DFT results

wurtzite ZnO in P63mc, Si on Zn's site next to a vacancy of Zn, charge +2, spin 1, about Cs symmetry, nucleus: O with 3 Zn at 1.88 to 1.92 Å, 3.44 Å from the atom with the most spin | HSE06 hybrid DFT | oxygen-17 hyperfine interaction tensor eigenvalue closest to zero -0.90 MHz | ¹⁷O principal hyperfine coupling constant (middle by magnitude) -1.79 MHz | principal component of A(¹⁷O) with the largest absolute value -11.3 MHz | core-polarisation term of the isotropic ¹⁷O HFCC 3.12 MHz
decomposition of surface-bound CH₃CH₂C to surface-bound CH₃CHC and hydrogen adatom on Rh(111) | rev-vdW-DF2 (remark: not checked against measurements) | reaction energy with each species adsorbed separately 0.09 eV
polar orthorhombic (Pca21) Hf0.5Zr0.5O2 with Y on 18.8% of the cation sites and compensating vacancies on 4.69% of the O sites, stress-free, one quasi-random Hf13Zr13Y6O61 cell, single domain, axis 1 the long one and 3 along the polarization as counted from fluorite | r2SCAN+rVV10 (remark: not checked against measurements; the polar phase is strongly distorted; a more distorted form of the stress-free polar phase is lower) | piezoelectric stress constant e31 0.06 C/m2 | piezoelectric stress constant e32 -0.79 C/m2 | piezoelectric stress constant e15 0.10 C/m2 | piezoelectric stress constant e24 0.70 C/m2
gaseous RhOCl⁺, doublet, cation of: chlorooxorhodium | PBE0-D3(BJ)//ωB97X-D3(BJ) (remark: a ground state's spin is unsure) | quartet-state electronic energy with respect to the doublet state 0.02 eV